First-principles data

monoclinic hafnium(IV) oxide (P21/c, #14), Lu_Hf-Cu_i, charge +1, spin 1/2, about C1 symmetry by DD-PBE0 on HSE06 geometries -> net spin on all the Cu atoms 0.62 electrons, net spin on all the Hf atoms -0.01 electrons, net spin on all the Lu atoms 0.00 electrons, net spin on all the O atoms 0.39 electrons